| Formula | Space group | Theory | Cell volume per atom [Å^3/atom] |
|---|---|---|---|
| AlB<sub>5</sub>N<sub>5</sub>P | Cm, No. 8 | PET-OMat-S+D3(BJ) (machine-learned potential) | 12 |
| HMnSe<sub>2</sub> | Cmcm, No. 63 | PET-OMat-S (machine-learned potential) | 19 |